First-principles data

the reaction Ir(hfac)(CO)* → Ir(CO)* + hfac* on Ir(100), hfac: hexafluoroacetylacetonate
functional: RPBE//rev-vdW-DF2
remark: this method puts whole depositions too far uphill; a bond is so stretched that an adsorbate may be little more than its pieces
reaction energy E_rxn, non-interacting separate adsorbates: -0.22 eV

bare Pt(111) surface, reaction SiH2Cl* → SiH2* + Cl* (further dissociation; following SiH2Cl2 → SiH2Cl* + Cl*; the grafted Si is bonded to one Pt of the surface), 1.07 nm² surface cell
functional: RPBE//r²SCAN+rVV10
remark: not checked against measurements; its electronic state is in doubt
reaction energy: 0.19 eV
reaction energy for forming the product at the most favourable site found: 0.32 eV

interfacial diffusion of H at the Mo(110)/TaN(0001) coincidence interface with Ta-terminated WC-type TaN, surface cell ratio 15:14, misorientation 0.4°, ε1 = 1.4% and ε2 = -0.7% in TaN
functional: RPBE
remark: the same calculation in r2SCAN missed its lab check; an idealized interface
E_m of interstitial H along [-111]: 0.67 eV
E_m of interstitial H along [1-12]: 0.67 eV

diamond cubic Si, S(Si), charge +1, spin 1/2, about Td symmetry, nucleus: Si with 4 Si at 2.36 Å, 6.59 Å from the atom with the most spin, mean of 12 alike
functional: DD-PBE0 on HSE06 geometries
spin density integrated over the atom's Voronoi cell: 0.001 electrons

stepped Ni(100) surface with a single Al adatom at a close-packed step
functional: RPBE
nearest-neighbor Ni distance at the step foot: 2.41 Å
Bader charge at the step's foot: 1.19 e
unsigned Hirshfeld atomic spin moment at the foot of the step: 0.07 Bohr magnetons

P_S in free-standing monolayer 2H-WS2 under 2% biaxial tensile strain
functional: rev-vdW-DF2
remark: not checked against measurements
formation energy when neutral (from black P and α-S): 1.88 eV

Ta substituting for W at the (103)[010] symmetric tilt grain boundary in C11b WSi2, one solute atom per 1.00 nm²
functional: RPBE
remark: not checked against measurements
energy of the solute at its most stable segregation site minus that on a substitutional site in bulk WSi2: -0.06 eV

amorphous In-Ga oxide (In:Ga = 3:1), In atom (with a share of the trapped electrons; neighbours O at 2.18, 2.23, 2.25, 2.26 and 2.34 Å; nearest metal In at 2.78 Å; 1.97 Å from the defect) at an O vacancy with one H 2.3 Å away (charge -1; as H on metal; the missing O was bonded to 3 In; the metals nearest to the vacant site are In at 1.3 Å, In at 2.0 Å, In at 2.5 Å, In at 3.7 Å and In at 3.8 Å)
functional: HSE06 ΔSCF on r²SCAN geometries
remark: not checked against measurements; a learned potential made the glass; the structure isn't a minimum in HSE06; it may ionize in a larger cell; metals trap two of the electrons, and in HSE06 such forms are almost never as stable as charge +1; without the cell's charged background, about 0.2 eV higher per unit of positive charge
XPS chemical shift ΔE_b of the In 3d level relative to its mean in the defect-free film: -0.38 eV